| Compound | Symmetry | Functional | Remark | Energy of formation [eV per atom] |
|---|---|---|---|---|
| Zr2Ti3Si4 | P2_1/c | TM | doubtful: it includes the strain energy of another functional's geometry | -1.1 |
| Ga4AlBN4Bi2 | Cm | PBEsol | - | 0.0 |
| Cs5KH4F2 | C2/m | PET-MAD-S 1.6 (machine-learned potential) | - | -1.1 |
| NiAg5Au2In16 | I222 | SevenNet-l3i5 (machine-learned potential) | - | -0.1 |
| Ca2PtP | Amm2 | HSE06 | doubtful: it includes the strain energy of another functional's geometry | -1.1 |
| TiSnGe2O8 | Immm | WC | doubtful: it includes the strain energy of another functional's geometry | -1.9 |
| NaIn2I3 | Immm | r2SCAN | - | -0.9 |
| MgAl2S4 | I-42m | LDA | - | -1.3 |